DFT results

Formula, Symmetry, Method, Elastic constant (C11) [GPa], Elastic constant (C12) [GPa], Elastic constant (C13) [GPa], Elastic constant (C33) [GPa], Elastic constant (C44) [GPa], Elastic constant (C66) [GPa]
Cu₂BaS₂, I4₁/amd, r2SCAN meta-GGA, 72.3, 13.2, 29.8, 95.8, 7.1, 6.4